Computed values

1. interfacial N dangling bond backed by three Ga, with F added, in Al2O3/GaN(0001), 1.3 Å into the GaN from interface 2, the N face, (000-1), of GaN against Al2O3: HSE06 (remark: one site in one model; the site was built around H, so may be tight; a lower structure may be missing; the passivant doesn't stay bonded at the defect; the defect moves or rebonds away from this site; its depth differs with its charge; not checked against measurements) binding energy (positive if bound) relative to interstitial F 5.1 Å into the GaN (Fermi level at the CBM of GaN) 1.66 eV